r2SCAN+rVV10 gives K2S2 (space group P-62m) a CBM effective mass of 0.52 m₀.
r2SCAN meta-GGA gives SrNiAl4Si2 (space group P4/mmm) an avg. Im ε$_{inter}$ for λ from 800 to 2500 nm of 20.
r2SCAN+rVV10 gives C$_{5}$H$_{5}$N$_{6}$NaO (space group P2$_{1}$/c) an average Na Bader charge of 0.88 e, an average C Bader charge of 0.66 e, an average O Bader charge of -1.26 e, an average N Bader charge of -0.75 e and an average H Bader charge of 0.31 e.
r2SCAN meta-GGA gives 121Sb Mössbauer spectroscopy of Ti$_{8}$CuSb$_{2}$ (space group C2/m) an isomer shift (IS) at the Sb site relative to InSb of 2.37 mm/s, a Mössbauer quadrupole coupling of antimony of 1.84 mm/s, a V$_{zz}$ at the Sb nucleus of -4.19 ×10²¹ V/m² and a (V$_{xx}$ − V$_{yy}$)/V$_{zz}$ at the Sb site of 0.95.
r2SCAN meta-GGA predicts that SrCaNi8Sn4 (space group I422) has a NN Ni–Ni separation of 2.49 Å, a distance between the nearest nickel and tin atoms of 2.56 Å, a distance between the nearest calcium and nickel atoms of 3.06 Å and a distance between the nearest strontium and nickel atoms of 3.10 Å.
r2SCAN meta-GGA predicts that LiPd$_{2}$AgH$_{2}$ (space group Cmmm) has a lightness (L*) of 73, a colour parameter a* of -5, a yellowness (b*) of -1 and a metric chroma C*$_{ab}$ of 5.
r2SCAN meta-GGA gives AgIn4Bi (space group C2/m) an ε$_{2}$^inter(0.5 eV) of 160, an ε$_{2}$^inter(0.75 eV) of 101, an ε$_{2}$^inter(1 eV) of 75, an ε$_{2}$^inter(1.25 eV) of 58, an ε$_{2}$^inter(1.5 eV) of 44 and an ε$_{2}$^inter(2 eV) of 23.
r2SCAN meta-GGA predicts that Y2Rh3PdGa4 (space group P-4m2) has a G-modulus of 28.3 GPa, a Young's modulus of elasticity of 79.3 GPa, a negative ratio of transverse to axial strain of 0.40, a volumetric mass density of 8.13 g/cm³, an incompressibility K of 134 GPa and an A$_{U}$ of 0.37.
r2SCAN meta-GGA gives BaCuGe$_{3}$ (space group I4mm) a ΔE$_{f}$ of -0.36 eV per atom.
r2SCAN meta-GGA predicts that RbPd$_{2}$H (space group Fd$\bar{3}$m) has a distance between the nearest palladium and hydrogen atoms of 1.80 Å and a distance between the nearest rubidium and palladium atoms of 3.44 Å.
r2SCAN meta-GGA predicts that Sc4GaPSe2 (space group P2/m) has a ρλ product along the least favorable axis of 39.7 ×10⁻¹⁶ Ω m².
r2SCAN meta-GGA predicts that TaNb$_{2}$Ru (space group P4/mmm) has a Ta 5d contribution to N(E$_{F}$) in states per eV per Ta atom of 0.41, a Nb 4d contribution to N(E$_{F}$) in states per eV per Nb atom of 0.36 and a Ru 4d contribution to N(E$_{F}$) in states per eV per Ru atom of 0.38.